Computed values

r2SCAN+rVV10 run on LiPb2O2Cl in Cm, species: H2O finished: energy liberated on incorporation of H2O = 1.35 eV per molecule, gravimetric H2O uptake in the first step = 1.4 %
r2SCAN run on NaBa2IO6 in Fm-3m, species: H2O finished: energy liberated on incorporation of H2O = 0.65 eV per molecule, gravimetric H2O uptake in the first step = 0.0 %
r2SCAN run on zinc germanium nitride in P-42c, species: H2O, start: crystal (remark: the crystal is unstable) finished: energy liberated on incorporation of H2O = 0.94 eV per molecule